HSE predicts that the Si(Al) defect in rocksalt aluminum nitride has a transition level above valence band (+1/-1) of 5.19 eV and a transition level below conduction band (+1/-1) of 0.87 eV.